According to r2SCAN+rVV10, an O atom (bonded to Ru, and to Ti of the surface; one of 4 alike) of intact adsorbed RuO4 on bare TiN(100) (coverage 0.86 per nm²) (remark: partly dissociated, with a bond stretched by over 18%) has a bonded O–Ru distance of 2.05 Å, an adsorbate–surface O–Ti bond length of 1.73 Å and a vertical offset Δz from the highest non-H atom of the pre-adsorption surface of 2.0 Å.
According to r2SCAN+rVV10, an O atom (in O2Ru; bonded to Ru, and to 3 Mo of the surface; one of 2 alike) of reacted RuO4 (split into ORu (on Mo) and 3 × O (on Mo)) on clean Mo(110) surface (surface coverage 0.89 nm⁻²) (remark: other products may be lower) has a bonded O–Ru distance of 2.14 Å, a minimum O–Mo bond distance to the substrate of 2.06 Å, a max. O-Mo bond length (adsorbate-substrate) of 2.18 Å and a vertical offset Δz from the highest non-H atom of the pre-adsorption surface of 1.4 Å.
According to r2SCAN+rVV10, a surface O atom (bonded to 3 Ru, and to Al of the adsorbate; 0.1 Å above the adsorbate-free surface's top heavy atom) beside intact adsorbed Al(NMe2)3 on O-precovered Ru(0001) (0.25 ML, hcp sites, 2×2) (surface coverage 0.99 nm⁻²) has a bonded O–Ru distance of 2.08 Å and an O–Al bond length to the adsorbate of 1.81 Å.
At the r2SCAN+rVV10 level, an O atom (in O3Ru; bonded to Ru) of reacted RuO4 (split into O2Ru (on Al and Ru) and 2 × O (on Al and Ru)) on clean RuAl(110) surface (surface coverage 1.00 nm⁻²) (remark: other products may be lower) shows a bonded O–Ru distance of 1.67 Å and a vertical offset Δz from the highest non-H atom of the pre-adsorption surface of 3.5 Å.
According to r2SCAN+rVV10, an O atom (bonded to Ru, and to Ir of the surface; one of 3 alike) of intact adsorbed RuO4 on Ir(111)-(2×2) with 0.25 ML of O in fcc sites (surface coverage 0.98 nm⁻²) (remark: a bond of the surface opens) has a bonded O–Ru distance of 1.84 Å, an adsorbate–surface O–Ir bond length of 1.96 Å and a vertical offset Δz from the highest non-H atom of the pre-adsorption surface of 0.8 Å.
According to r2SCAN+rVV10, an O atom (in O3Ru; bonded to Ru, and to 2 Si of the surface; one of 2 alike) of reacted RuO4 (split into O2Ru (on Si) and 2 × O (on Si)) on Si(100)-(2×1), with one H on each dimer atom (coverage 0.85 per nm²) (remark: other products may be lower) has a bonded O–Ru distance of 2.32 Å, a minimum O–Si bond distance to the substrate of 1.69 Å, a max. O-Si bond length (adsorbate-substrate) of 1.72 Å and a vertical offset Δz from the highest non-H atom of the pre-adsorption surface of -1.2 Å.
At the r2SCAN+rVV10 level, an O atom (bonded to Ru, and to Si and Ti of the surface; one of 2 alike) of intact adsorbed RuO4 on bare (001) surface of C54-TiSi₂ (surface coverage 0.64 nm⁻²) (remark: the thin slab distorts; the surface is metastable, as it has a lower form; partly dissociated, with a bond stretched by over 18%; at best metastable, as a reacted form is lower; a bond of the surface opens) shows a bonded O–Ru distance of 2.11 Å, an adsorbate–surface O–Si bond length of 1.66 Å, an adsorbate–surface O–Ti bond length of 2.16 Å and a vertical offset Δz from the highest non-H atom of the pre-adsorption surface of 1.6 Å.
According to r2SCAN+rVV10, an O atom (bonded to Ru, and to In of the surface) of intact adsorbed RuO4 on bare a-InGaZnO₄ (surface coverage 0.86 nm⁻²) (remark: one small patch, and a learned potential made the glass) has a bonded O–Ru distance of 1.79 Å, an adsorbate–surface O–In bond length of 2.23 Å and a vertical offset Δz from the highest non-H atom of the pre-adsorption surface of 0.0 Å.
At the r2SCAN+rVV10 level, an O atom (bonded to Ru) of intact adsorbed RuO4 on clean W(110) surface (surface coverage 0.88 nm⁻²) (remark: partly dissociated, with a bond stretched by over 18%; at best metastable, as a reacted form is lower) shows a bonded O–Ru distance of 1.64 Å and a vertical offset Δz from the highest non-H atom of the pre-adsorption surface of 4.4 Å.
According to r2SCAN+rVV10, an O atom (in O3Ru; bonded to Ru; one of 2 alike) of reacted RuO4 (split into O3Ru (on Ge and Si) and O (on Si)) on Si0.5Ge0.5(100)-(2×1), with one H on each dimer atom (coverage 0.82 per nm²) (remark: one random arrangement of the alloy; other products may be lower) has a bonded O–Ru distance of 1.68 Å and a vertical offset Δz from the highest non-H atom of the pre-adsorption surface of 0.5 Å.
According to r2SCAN+rVV10, an O atom (in O3Ru; bonded to Ru) of the adsorbed product of the step RuO4 → RuO3* + O* on bare Pt(111) (coverage 0.94 per nm²) (remark: the program warned about the relaxation's electronic state; the product may have lower forms) has a bonded O–Ru distance of 1.67 Å and a vertical offset Δz from the highest non-H atom of the pre-adsorption surface of 3.4 Å.